crystal & system & theory & remark & result \\
\hline
aq. reaction producing Ge(ONH2)(SiH3)3 + H2 from NH2OH + GeH(SiH3)3 & 1 M undissociated species in pure water, implicit solvent only & ωB97M-V/C-PCM//B3LYP-D4 & checked against only a few measurements & ΔG of reaction (25 °C) 18.2 kJ mol⁻¹ \\
aq. reaction producing HCl + GeH(GeH3)2(OGeH3) from HOCl + GeH(GeH3)3 & 1 M undissociated species in pure water, implicit solvent only & r2SCAN-D4/SMD//B3LYP-D4 & checked against only a few measurements & ΔG of reaction (25 °C) -247.3 kJ mol⁻¹ \\
aq. reaction producing H2SO4 + GeH2(OH)(OGeH3) from S(O)2(OH)(OOH) + GeH2(OH)(GeH3) & 1 M undissociated species in pure water, implicit solvent only & PBE0-D3(BJ)/SMD//B3LYP-D4 & checked against only a few measurements & ΔG of reaction (25 °C) -376.2 kJ mol⁻¹ \\
aq. reaction producing SiH2Cl(GeH3) + GeH3Cl from Cl2 + SiH2(GeH3)2 & 1 M undissociated species in pure water, implicit solvent only & ωB97M-V/SMD//B3LYP-D4 & checked against only a few measurements & ΔG of reaction (25 °C) -329.1 kJ mol⁻¹; electronic energy of reaction -328.7 kJ mol⁻¹ \\
the aqueous reaction S(O)2(OH)(OOH) + SiH2(OH)(SiH3) → H2SO4 + SiH2(OH)(OSiH3) & undissociated molecules at 1 mol/L in pure water, no explicit solvent & LC-ωPBE-D3(BJ)/SMD//B3LYP-D4 & checked against only a few measurements & ΔG of reaction (25 °C) -550.5 kJ mol⁻¹ \\
aq. reaction forming TiF3(OH) plus Ti(OH)4 from HF plus Ti(OH)3(OTiF2(OH)) & 1 M undissociated species in pure water, implicit solvent only & ωB97M-V/SMD//B3LYP-D4 & checked against only a few measurements; the continuum hydrates HF too weakly & ΔG of reaction (25 °C) -22.9 kJ mol⁻¹; electronic energy of reaction -1.1 kJ mol⁻¹ \\
aq. reaction producing GeH3(OH) + GeCl(OH)(OGeH3)2 from HCl + Ge(OH)(OGeH3)3 & 1 M undissociated species in pure water, implicit solvent only & r2SCAN-D4/SMD//B3LYP-D4 & checked against only a few measurements & ΔG of reaction (25 °C) -33.9 kJ mol⁻¹ \\
aq. reaction producing GeF3Cl + Ge(OH)3(NH2) from HCl + Ge(OH)3(NHGeF3) & 1 M undissociated species in pure water, implicit solvent only & DLPNO-CCSD(T)/CBS//B3LYP-D4 plus ωB97M-V/SMD solvation & checked against only a few measurements & ΔG of reaction (25 °C) -13.5 kJ mol⁻¹ \\